Calculated properties

crystal & symmetry & case & lab value & method & remark & result \\
\hline
Nb3RuN4 & P-3m1 & - & - & PET-MAD-S 1.6 (machine-learned potential) & - & volume 10.6 Å³ per atom \\
BaMg5P4 & P-3m1 & - & - & DFT-r2SCAN & without LO-TO splitting & highest zone-center phonon frequency 358 cm⁻¹ \\
Mg$_4$RhAg & P4/mmm, tetragonal & at 3 GPa & - & DFT-PBEsol & without LO-TO splitting & highest zone-center phonon frequency 353 cm⁻¹ \\
alpha-PbO2-type germanium oxide & - & under +1.5% shear between [010] and [100] & unstrained GeO2 (rutile, P42/mnm): optical gap 5.35 eV (direct-allowed transition) & TPSSh & - & theoretical band gap 3.32 eV \\
In$_5$GaSb$_6$ & P31m, trigonal & - & - & DFT-r2SCAN & without LO-TO splitting & highest zone-center phonon frequency 200 cm⁻¹ \\
VCrNi$_8$ & P4/m, tetragonal & - & - & DFT-PBEsol & without LO-TO splitting & highest zone-center phonon frequency 285 cm⁻¹ \\
Pd3AgCu2 & P-3m1 & - & - & PET-OMat-S (machine-learned potential) & - & elastic constant C44 44.41 GPa; Poisson's ratio (Hill average) 0.337; longitudinal speed of sound in a polycrystal 4.446 km/s; transverse speed of sound in a polycrystal 2.204 km/s; elastic Debye temperature 301.0 K \\
Ga6AlAsSb6 & Imm2 & -0.5% uniaxial strain along [100] & - & SG4 & - & energy relative to the unstrained cell 0.206 meV/atom; uniaxial stress, positive in tension -0.424 GPa \\
RbNaAg$_2$Se$_2$Te$_4$ & C2, monoclinic & - & - & DFT-PBEsol & - & formation energy -0.29 eV per atom \\
CuAu$_3$Ag$_8$ & C2/m, monoclinic & - & - & MACE-MPA-0 (machine-learned potential) & - & volume 17.5 Å³ per atom \\
CdSb$_2$ & P$\bar{3}$m1, trigonal & - & - & PET-MAD-S 1.6 (machine-learned potential) & without LO-TO splitting & highest zone-center phonon frequency 144 cm⁻¹ \\
L12 Pt$_3$Cd & - & +1.6% (001) biaxial strain, out-of-plane dimension fixed & - & PET-MAD-S 1.6 (machine-learned potential) & without LO-TO splitting & highest zone-center phonon frequency 171 cm⁻¹ \\
BaIn2 & Imma & +0.75% biaxial strain in the (001) plane & - & DFT-HSE06 & without LO-TO splitting & highest zone-center phonon frequency 139 cm⁻¹ \\
HfNbF$_6$ & Fm$\bar{3}$m, cubic & - & - & DFT (LDA) & doubtful: a missing or small moment may come from starting with too little spin, or none & formation energy -3.19 eV per atom \\
RbAlSi & P$\bar{6}$m2, hexagonal & - & - & DFT-HSE06 & without LO-TO splitting & highest zone-center phonon frequency 444 cm⁻¹ \\
WRhPtNi & I$\bar{4}$m2, tetragonal & - & - & DFT-r2SCAN & - & resistivity at 300 K 12.9 μΩ cm \\
MoIr$_3$ & P6$_3$/mmc, hexagonal & - & - & DFT-HSE06 & doubtful: it includes the strain energy of another functional's geometry & formation energy -0.39 eV per atom \\
Zr3Zn2In & P4/mmm & - & - & r2SCAN+D3(BJ) & - & volume 19.1 Å³ per atom \\
GeZr$_2$O$_6$ & Cm, monoclinic & - & - & DFT-PBEsol & - & formation energy -2.76 eV per atom \\
HgCd3SSe3 & Cm & - & - & DFT-r2SCAN & - & volume 28.1 Å³ per atom \\
GeN & Pnnm, orthorhombic & - & - & PET-OMat-S (machine-learned potential) & - & formation energy -0.01 eV per atom \\
MgZn$_3$Se$_3$Te & P3m1, trigonal & biaxially strained by -0.5% in the (11$\bar{2}$0) plane & - & DFT-HSE06 & - & lowest optical phonon at the zone centre (negative if imaginary) 39.96 cm⁻¹ \\
W$_2$MoS$_5$Te & P3m1, trigonal & - & - & HISS & - & theoretical band gap 0.68 eV \\
zirconium(IV) sulfide & P2$_1$/m, monoclinic & - & ZrS2 (P-3m1): band gap 1.7 eV & HISS & - & theoretical band gap 2.24 eV \\
Nb2AuC & R3m & - & - & DFT-r2SCAN & - & resistivity at 300 K 38.9 μΩ cm \\
Ba2LiAuO4 & P4/mmm & - & - & AM05 & - & theoretical band gap 1.10 eV \\
MnFeNiGa & F$\bar{4}$3m, cubic & at 10 GPa & - & DFT-HSE06 & doubtful: the run may have ended in a false, metastable or unconverged electronic or spin state & lowest optical phonon at the zone centre (negative if imaginary) -99.70 cm⁻¹ \\
Sr$_2$Au$_2$NiO$_2$Se$_2$ & I4/mmm, tetragonal & - & - & AM05 & doubtful & largest spin moment on one atom 0.294 μB \\
Cs$_2$KAlH$_6$ & Fm$\bar{3}$m, cubic & - & - & DD-RSH-CAM & - & theoretical band gap 5.03 eV \\
CuIn$_4$AlTe$_8$ & P$\bar{4}$2m, tetragonal & - & - & DFT-HSE06 & - & formation energy -0.46 eV per atom \\
BaAu & R$\bar{3}$m, rhombohedral & - & - & DFT-r2SCAN & - & resistivity from phonons at 300 K (in the basal plane) 31.59 μΩ cm; resistivity from phonons at 300 K (along c) 32.56 μΩ cm; electron-phonon coupling constant λ 0.187; electrons' mean free path at 300 K 11.34 nm \\
Rb$_2$NaIrO$_6$ & Fm$\bar{3}$m, cubic & - & - & MS0 & - & volume 15.2 Å³ per atom \\